Simulation summary

- amorphous ZnSnO3, reaction Zn-O + H2O → Zn-OH + H-O of one molecule with one Zn-O bond, at one 1.98 Å bond picked for a low product, with the attacked Zn bonded to 5 O, and the leaving O to 2 Zn and 2 Sn at angles of 94°, 102° and 108° to the bond: r2SCAN+rVV10 (remark: a learned potential made the glass) zero-point shift in the energy of the molecular precursor state at the bond (free gas and empty glass as reference) 0.13 eV
- Hf<sub>2</sub>Si<sub>2</sub>O<sub>5</sub>N<sub>2</sub> (amorphous), reaction Hf-N + HCl → Hf-Cl + H-N of one molecule with one Hf-N bond, at one 2.12 Å bond picked for a low transition state, with the attacked Hf bonded to 3 O and 2 N, and the leaving N to 1 Si and 2 Hf at angles of 99° and 135° to the bond: r2SCAN+rVV10 (remark: a learned potential made the glass) zero-point shift in the energy of the molecular precursor state at the bond (free gas and empty glass as reference) 0.07 eV
- GeSe (amorphous), reaction Ge-Ge + H2O → Ge-OH + H-Ge of one molecule with one Ge-Ge bond, at one 2.65 Å bond picked for a low transition state, with the attacked Ge bonded to 2 Se and 2 Ge, and the leaving Ge to 2 Se and 2 Ge at angles of 99°, 108° and 140° to the bond: r2SCAN+rVV10 (remark: a learned potential made the glass) zero-point shift in the energy of the molecular precursor state at the bond (free gas and empty glass as reference) 0.06 eV, ZPE-corrected minus uncorrected reaction energy (both measured from the free gas and the empty glass) -0.04 eV
- Al<sub>3</sub>O<sub>3</sub>N (amorphous), reaction Al-O + H2 → Al-H + H-O of one molecule with one Al-O bond, at one 1.74 Å bond picked for a low transition state, with the attacked Al bonded to 3 O and 1 N, and the leaving O to 3 Al at angles of 117° and 126° to the bond: r2SCAN+rVV10 (remark: a learned potential made the glass) zero-point shift in the energy of the molecular precursor state at the bond (free gas and empty glass as reference) 0.17 eV
- amorphous ZrO2, reaction Zr-O + HBr → Zr-Br + H-O of one molecule with one Zr-O bond, at one 1.96 Å bond picked for a low transition state, with the attacked Zr bonded to 6 O, and the leaving O to 2 Zr at an angle of 146° to the bond: r2SCAN+rVV10 (remark: a learned potential made the glass; other bonds change too) zero-point shift in the energy of the molecular precursor state at the bond (free gas and empty glass as reference) 0.09 eV, transition-state ΔZPE with respect to the free molecule and the bare glass 0.04 eV, ZPE-corrected minus uncorrected reaction energy (both measured from the free gas and the empty glass) 0.18 eV
- hydrogenated amorphous carbon (a-C:H, 36 at.% H, C<sub>96</sub>H<sub>54</sub> cell), reaction C=C + NH3 → C(NH2)-CH of one molecule with one C=C bond, at one 1.36 Å bond picked for a low transition state, with the attacked C bonded to 3 C, and the double bond's other C to 3 C at angles of 117° and 124° to the bond: r2SCAN+rVV10 (remark: the glass is a bond-switching model) zero-point shift in the energy of the molecular precursor state at the bond (free gas and empty glass as reference) 0.11 eV, transition-state ΔZPE with respect to the free molecule and the bare glass 0.02 eV, ZPE-corrected minus uncorrected reaction energy (both measured from the free gas and the empty glass) 0.19 eV
- a-SiO<sub>2</sub> with a low mass density, reaction Si-O + H2 → Si-H + H-O of one molecule with one Si-O bond, at one 1.61 Å bond picked as typical, with the attacked Si bonded to 4 O, and the leaving O to 2 Si at an angle of 125° to the bond: r2SCAN+rVV10 (remark: the glass is a bond-switching model) zero-point shift in the energy of the molecular precursor state at the bond (free gas and empty glass as reference) 0.09 eV, ZPE-corrected minus uncorrected reaction energy (both measured from the free gas and the empty glass) 0.24 eV